First-principles data

crystal & space group & case & theory & remark & migration barrier [eV] \\
\hline
Ta & Im-3m & jump of one solute Al atom into a neighboring Ta vacancy, 2.86 Å jump with fractional vector 0.5, 0.5, 0.5 & PBEsol & not checked against measurements & 0.66 \\